DFT results

Formula; Symmetry; System; Theory; Remark; Result; expt.
chalcopyrite zinc tin arsenide; -; tin-site silicon (SiSn), 1 out of 8; DFT-HSE06; -; "calculated largest E_g near the Fermi energy 0.819 eV; calculated energy gap between occupied and unoccupied states 0.819 eV"; undoped ZnSnAs2 (I-42d): band gap = 0.73 eV
magnesium metasilicate post-perovskite; -; magnesium-site ruthenium (RuMg), 1 out of 12; DFT-PBEsol; doubtful; calculated largest E_g near the Fermi energy 2.058 eV; undoped MgSiO3 (enstatite, Pbca): band gap = 8.8 eV (300 K, normal-incidence specular reflectance)
orthorhombic In₄P₃As; I2₁2₁2₁; neutral indium monovacancy (VIn) (next to 1 As and 3 P), simulation box of 32 atoms; DFT-PBEsol; -; "calculated largest E_g near the Fermi energy 0.329 eV; calculated energy gap between occupied and unoccupied states 0.000 eV"; -
triclinic BaBS₃; P1; neutral boron monovacancy (VB) (site 2 of 2), simulation box of 30 atoms; DFT-HSE06; -; "calculated largest E_g near the Fermi energy 1.344 eV; calculated energy gap between occupied and unoccupied states 1.344 eV; M_tot per cell 1 Bohr magnetons; maximum site-projected spin moment 0.725 Bohr magnetons"; -
orthorhombic MnPt₃O₆; Cmmm; neutral oxygen monovacancy (VO) (3-fold site), simulation box of 30 atoms; DFT-HSE06; "not the ground state; doubtful: the moment doesn't fit the electron count, so bands are partly filled on this k-mesh"; "calculated largest E_g near the Fermi energy 0.590 eV; calculated energy gap between occupied and unoccupied states 0.000 eV; M_tot per cell 14.5 Bohr magnetons; maximum site-projected spin moment 4.482 Bohr magnetons"; -
GaSF; Pnnm; -; GW (G₀W₀@r2SCAN); -; "calculated largest E_g near the Fermi energy 5.280 eV; calculated energy gap between occupied and unoccupied states 5.280 eV"; -
monoclinic MgCd₂ZnO₄; C2/m; cadmium-site mercury (HgCd), 1 out of 8; r2SCANh; -; "calculated largest E_g near the Fermi energy 1.658 eV; calculated energy gap between occupied and unoccupied states 1.658 eV"; -
trigonal K₂PtC₆N₆; P-31m; -; HISS; -; "calculated largest E_g near the Fermi energy 8.214 eV; calculated energy gap between occupied and unoccupied states 8.214 eV"; -
monoclinic Zr₂Sn₃S₃Se₇; Cm; -; r2SCAN+D3(BJ); -; "calculated largest E_g near the Fermi energy 0.218 eV; calculated energy gap between occupied and unoccupied states 0.218 eV"; -
Bi4Sb2S2Te7; P1; Sn substituting for Bi (site 3 of 4), 1 in 8; HSE06+D3(BJ); doubtful: the k-mesh, or the interpolation on it, may be too coarse; calculated largest E_g near the Fermi energy 0.481 eV; -
montebrasite (LiHAlPO₅); -; -; MGGAC; -; "calculated largest E_g near the Fermi energy 7.260 eV; calculated energy gap between occupied and unoccupied states 7.260 eV"; -
Ba4Sn3O10; I4/mmm; -; DFT-HSE06; -; "calculated largest E_g near the Fermi energy 3.220 eV; calculated energy gap between occupied and unoccupied states 3.220 eV"; -